First-principles data

DFT-HSE06 gives Li substituting for Ga complexed with Ge substituting for Ga (Li_Ga–Ge_Ga) in wurtzite GaN (P63mc) (charge +1, spin 1, about C1 symmetry, nucleus: Ga with 4 N at 1.93 to 1.95 Å, 1.95 Å from the atom with the most spin) (remark: the isotropic part lacks core polarization) a ⁶⁹Ga isotropic hyperfine coupling of -50.3 MHz and a b(⁶⁹Ga) (axial hf term, A∥ = a + 2b) of -0.65 MHz.